DFT results

| Crystal | Space group | System | measured | Method | Remark | Result |
|---|---|---|---|---|---|---|
| Bi6MoO12 | R-3 | - | - | DFT-HSE06 | - | calculated band gap 2.61 eV |
| Sc3TaN4 | P63/mmc | - | - | DFT-r2SCAN | - | formation energy -2.02 eV per atom |
| strontium lutetium oxide | Pnma | - | - | r2SCAN, of the electrons alone, at long wavelengths | - | birefringence 0.054; refractive index 1.982 |
| bismuth magnesium titanate | R3 | - | - | DD-r2SCANH with spin-orbit coupling | - | excess of the least direct gap over the band gap by DD-r2SCANH 0.08 eV |
| lead fluoride sulfate | C2/c | - | - | the Bethe-Salpeter equation for an X-ray absorption spectrum (on r2SCAN's bands) | - | cross-section at the first peak of the F K edge by the Bethe-Salpeter equation 2.44 Mb |
| Sc$_{2}$Zr | C2/m | - | - | DFT-r2SCAN | - | ratio of the second-greatest to the greatest of the three principal plasma energies 0.82; share of sunlight that a flat surface absorbs 43 %; transmittance of daylight through a film 10 nm thick 20 %; plasmonic quality −ε1/ε2 at 633 nm 0.00; reflectance at 633 nm 56 %; contrast of the reflectance between polarisations at 633 nm 5 points |
| CuInSiTe4 | I-4 | - | - | Boltzmann equation in r2SCAN+rVV10 | - | ratio of the best direction's lattice thermal conductivity to the worst's at 300 K by the Boltzmann equation in r2SCAN 1.41; lattice thermal conductivity in its worst direction at 300 K by the Boltzmann equation in r2SCAN 3.73 W/(m K); mean width of the phonons, as a share of their frequency, in r2SCAN with dispersion forces at 300 K 1.2 %; mean lattice thermal conductivity at 300 K by the Boltzmann equation in r2SCAN 4.24 W/(m K) |
| CuMgInTe$_{3}$ | Cm | - | - | Boltzmann equation in r2SCAN+rVV10 | - | share of the lattice thermal conductivity that is tunnelling between modes at 300 K by the Boltzmann equation in r2SCAN 0.69 %; ratio of the lattice thermal conductivity in r2SCAN with dispersion forces at 300 K in the best direction to that in the worst 1.31; lattice thermal conductivity in r2SCAN with dispersion forces at 300 K in the worst direction 5.50 W/(m K); mean width of the phonons, as a share of their frequency, in r2SCAN with dispersion forces at 300 K 1.4 %; mean lattice thermal conductivity at 300 K by the Boltzmann equation in r2SCAN 6.19 W/(m K) |
| In$_{2}$GeS | I-42d | - | - | HSEsol | - | magnetic moment 0.00 μB per atom |
| La4Zn2O | I4/mmm | - | - | r2SCAN+rVV10 | - | volume 26.6 Å³ per atom |
| hafnium lead carbide MAX phase | - | - | - | DFT-r2SCAN | - | formation energy -0.73 eV per atom |
| ThAsSe | P4/nmm | - | - | DFT-r2SCAN | - | magnetic moment 0.00 μB per atom |
| Cu$_{3}$PSe$_{2}$S$_{2}$ | Pmn2$_{1}$ | - | - | DFT-r2SCAN | - | formation energy -0.27 eV per atom |
| inverse spinel magnesium gallate | Imma | - | MgGa2O4 (spinel, Fd-3m): thermal conductivity 16.26 W/(m K) (single crystal, 298 K) | DFT-HSE06 | - | lattice thermal conductivity along a at 300 K by the Boltzmann equation in HSE06 31.03 W/(m K); lattice thermal conductivity along b at 300 K by the Boltzmann equation in HSE06 28.31 W/(m K); lattice thermal conductivity along c at 300 K by the Boltzmann equation in HSE06 27.60 W/(m K); free path beyond which half of the heat is carried at 300 K by the Boltzmann equation in HSE06 197.3 nm; mean lattice thermal conductivity with one isotope of each element at 300 K by the Boltzmann equation in HSE06 29.40 W/(m K); share of the heat-carrying phonons' scattering that is by four-phonon collisions at 300 K by the Boltzmann equation in HSE06 3.2 % |
| Li$_{2}$Mn$_{3}$(BO$_{3}$)$_{3}$ | P1 | - | - | Meep, on r2SCAN+U with the gap of HSE06 | - | wire grid's extinction ratio at 193 nm 5.6 dB; wire grid's transmittance at 193 nm 68 % |
| spinel zinc gallate | - | (100) surface plane | - | DFT-r2SCAN | - | ionization energy 6.34 eV |
| BiSc$_{4}$Te$_{3}$ | P6$_{3}$/mmc | - | - | DFT-r2SCAN | - | bulk modulus 66 GPa |
| NaLuTe2 | R-3m | - | - | r2SCAN+rVV10 | - | magnetic moment 0.00 μB per atom |
| romarchite (tin monoxide) | - | - | - | r2SCAN+rVV10, with independent particles | - | film's extinction coefficient k at 365 nm 1.61; film's refractive index n at 365 nm 3.17 |
| BiSb$_{3}$Te$_{6}$ | R3m | (10-17) surface plane | - | r2SCAN+rVV10 | - | surface energy 0.41 J/m² |
| HgVO$_{3}$ | P-1 | - | - | r2SCAN+rVV10 | - | bulk modulus 52 GPa |
| HgCdPCl | Pna2$_{1}$ | (210) surface plane | - | r2SCAN+rVV10 | perhaps lowered by a distortion | surface energy 0.50 J/m² |
| Cr3S4-type FeTi2S4 | C2/m | - | - | DFT-r2SCAN | - | ratio of the second-greatest to the greatest of the three principal plasma energies 0.91; share of sunlight that a flat surface absorbs 61 %; transmittance of daylight through a film 200 nm thick 0.00 %; plasmonic quality −ε1/ε2 at 555 nm 0.00; reflectance at 555 nm 29 %; contrast of the reflectance between polarisations at 555 nm 6 points |
| Y$_{4}$S$_{5}$ | I4/m | - | - | DFT (LDA) | - | bulk modulus 85 GPa |